First-principles data

## Ba$_{2}$IrCuZn$_{4}$ (space group Amm2, no. 38)
PBEsol results
V/N: 22.1 A^3/atom

## PdSn$_{3}$Bi$_{3}$ (space group I4mm, no. 107)
PET-MAD-S 1.6 (machine-learned potential) results
lowest optical-branch frequency at the BZ center (negative for an imaginary mode): -41.02 cm^-1

## Fr$_{2}$AsOF$_{5}$ (space group I4mm, no. 107), -2.4% strain applied along the [110] axis
r²SCAN+D4 results
remark: doubtful
hole eff. mass (directional harmonic avg.): 2.571 mₑ

## ordered MgIn$_{0.75}$Ga$_{0.25}$ (space group P4/mmm, no. 123)
PBEsol results
DOS within ~0.2 eV of E$_{F}$: 0.357 states/eV per atom

## Mn2SbBi (space group R-3m)
optB88-vdW results
calculated energy gap: 0.00 eV

## CsHgAlF$_{6}$ (space group P312, no. 149)
PBEsol results
average electron effective mass: 0.83 mₑ

## ordered Cd$_{0.75}$Hg$_{0.25}$Te (space group Pm$\bar{3}$m, no. 221)
r2SCAN results
DOS within ~0.2 eV of E$_{F}$: 0.376 states/eV per atom

## Sn$_{2}$Pt$_{3}$S$_{4}$Se$_{6}$ (space group P3m1, no. 156)
rev-vdW-DF2 results
DOS within ~0.4 eV of E$_{F}$: 0.199 states/eV per atom

## Pd2Si5GeP4 (space group P1), -4.5% uniaxial strain along [010]
r2SCAN results
V/N: 17.1 A^3/atom

## tetragonal WO$_{3}$ (space group P4/ncc, no. 130), +0.75% strain applied along the [001] axis
PBEsol results
threshold energy for strong absorption (10 per micrometer): 1.923 eV
refractive index at a wavelength of 589 nm: 3.093
refractive index at a wavelength of 193 nm: 1.257
extinction coefficient at 193 nm: 1.031
experimental value: unstrained WO3 (P21/c): refractive index = 2.5 (single crystal, 298 K, mean of principal indices, modified Chaulnes method)

## MnFe$_{3}$Se$_{4}$ (space group P$\bar{4}$2m, no. 111)
AM05 results
magnetic moment per atom: 0.03 μB per atom

## Na$_{3}$SbF$_{6}$ (space group R3, no. 146)
HSE06 results
ΔE$_{f}$: -2.66 eV per atom